Simulation summary

compound & space group & system & theory & remark & result \\
\hline
ordered Ga0.125Al0.875N & #8 & neutral vacant nitrogen site (VN) (site 2 of 8), supercell size: 32 atoms, reference: pure elements & MACE-MPA-0 (machine-learned potential) & - & ΔE_f 3.97 eV \\
rutile GeO2 & #136 & (100) slab, 8.9 Å thick film & PBEsol & - & electron affinity χ 6.18 eV \\
ZrNbC2 & R-3m & (11-20) surface, 6.4 Å film & PBEsol & - & work function Φ 3.62 eV \\
MnP & Pnma & (001) surface, 11.6 Å film & r²SCAN & - & net magnetic moment μ 0.95 μB/atom \\
Ge4SnSiN8 & #160 & neutral vacant germanium site (VGe) (4-fold site), supercell size: 28 atoms, reference: pure elements & PBE & - & ΔE_f 7.56 eV \\
α-quartz BeF2 & P3121 & (0001) surface, 10.4 Å film & PW91 & - & electron affinity χ 2.50 eV \\
ordered Al0.75In0.25N & #215 & - & PBE+D2 & - & energy of mixing ΔE_mix (reference states: InN and AlN, both in space group F-43m) 67.18 meV per atom \\
Mo2W5 & #12 & (001) slab, 15.8 Å thick film & PBE & - & DOS within ~0.2 eV of E_F 0.673 states/eV per atom \\
ordered CdS0.5Se0.5 & #156 & neutral copper interstitial (Cu_i), supercell size: 36 atoms, reference: pure elements & revPBE & doubtful: it includes the strain energy of another functional's geometry & ΔE_f 2.32 eV \\
InGaSb2 & Cm & neutral Sb-on-In antisite, 36-atom cell, from the pure elements & PBEsol & - & ΔE_f 0.32 eV \\
Al8Co3 & #12 & - & LDA & - & minimum interatomic distance 2.475 Å \\
B2CSe & #160 & - & HSE06@PBE & - & calculated direct band gap 3.941 eV \\
TiSiC2 & #156 & (11-20) slab, 9.7 Å thick film & PBEsol & - & electron affinity χ 3.36 eV \\
ordered Mg0.8Cd0.2S & #119 & - & PW91 & - & calculated direct band gap 2.841 eV \\
GaAl2P3 & P3m1 & (11-20) surface, 3.9 Å film & HSE06@PBE & - & electron affinity χ 3.45 eV \\
LuTe & #194 & iodine substituting for tellurium (ITe), 5.56% I doping & PBE & - & DOS within ~0.4 eV of E_F 0.660 states/eV per atom \\